formula	symmetry	case	theory	remark	surface energy [J/m2]
CaPtZn2 (11-20) surface	R3m, rhombohedral	6.5 Å film	DFT-r2SCAN	-	1.03
TiIrGe	Pnma	(001) surface, 14.7 Å film	DFT-PBEsol	-	2.37
ordered Ga0.25Al0.75P0.25Sb0.75 (11-20) surface	R3m, rhombohedral	10.6 Å film	DFT-PBEsol	-	0.56
NbCoAl	Pnma	(100) surface, 6.0 Å film	DFT-PBEsol	-	2.58
CaNbO3 (11-20) surface	R3c, rhombohedral	8.3 Å film	r2SCAN+D3(BJ)-ATM	-	1.50
V4W3Cr (110) surface	P4/mmm, tetragonal	10.7 Å film	HISS	doubtful: it includes the strain energy of another functional's geometry	3.40
TbRu2P2 (100) surface	I4/mmm, tetragonal	6.0 Å film	DFT-r2SCAN	-	1.97
MoRuAl4 (100) surface	Cmmm, orthorhombic	4.5 Å film	DFT-r2SCAN	-	1.78
TiHfCN	P4/mmm	(110) surface, 6.6 Å film	BLYP	doubtful: it includes the strain energy of another functional's geometry	1.15
Hf3Al2 (100) surface	P4_2/mnm, tetragonal	15.0 Å film	DFT-r2SCAN	-	2.15
V8Sn (101) surface	I4/mmm, tetragonal	11.5 Å film	r2SCAN+SOC	doubtful: it includes the strain energy of another functional's geometry	2.34
strontium titanate (10-11) surface	R-3, rhombohedral	13.3 Å film	DFT-HSE06	-	0.71
TiSnS4 (001) surface	P2_1/c, monoclinic	12.2 Å film	PET-OMAD-S (machine-learned potential)	-	-0.20
Ta5Ru (110) surface	P4/mmm, tetragonal	9.1 Å film	rev-vdW-DF2	doubtful: it includes the strain energy of another functional's geometry	2.90
Rb2CdZn2O4 (110) surface	C2/m, monoclinic	9.8 Å film	GAM	doubtful: it includes the strain energy of another functional's geometry	0.37
ordered SrS0.2Se0.8 (100) surface	I4/mmm, tetragonal	6.5 Å film	rMS-RPBEl	doubtful: it includes the strain energy of another functional's geometry	0.72